Computed values

With r2SCAN, we obtain for Y2CrN in C2/m a density of states within about 0.4 eV of the Fermi level of 0.531 states/eV per atom, a spin polarisation near the Fermi level of 4.30 %, a highest zone-centre vibration of the computed cell of 403.8 cm⁻¹ and a largest spin moment on one atom of 4.171 μB.
Calculations on In₂Al₂P₃As in R3m (+1% strain applied along the [0001] axis) with PBEsol yield a lowest optical phonon at the zone centre (negative if imaginary) of 41.42 cm⁻¹.
With PET-OMat-S (machine-learned potential), we obtain for Mg₆SeTe₅ in R3 (+2% equibiaxial strain in (10-10)) a volume of 33.9 Å³/atom.
With PBEsol, we obtain for SrPtSb in P-6m2 a resistivity times mean free path, ρλ (in the basal plane) of 13.73 10⁻¹⁶ Ω m² and a resistivity times mean free path, ρλ (along c) of 24.00 10⁻¹⁶ Ω m².
Calculations on Co₂Al₂SnSi in Imma with r2SCAN yield a volume of 15.0 Å³/atom.
Calculations on VNbCSn in P-3m1 with PBEsol yield a resistivity at 300 K of 21.9 μΩ cm.
With GAM, we obtain for Mg₆NPSb₂ in Fm-3m a shear modulus (Hill average) of 39.12 GPa, a Young's modulus (Hill average) of 95.80 GPa, an elastic constant C11 of 114.5 GPa, an elastic constant C12 of 29.70 GPa and an elastic constant C44 of 37.09 GPa.
Calculations on Ba₂H₃Br in P-3m1 (+1.5% shear deformation between [11-20] and [1-100]) with r2SCAN yield a lowest optical phonon at the zone centre (negative if imaginary) of 68.94 cm⁻¹, a mean electronic relative permittivity of 3.933 and a long-wavelength refractive index (mean over directions) of 1.983.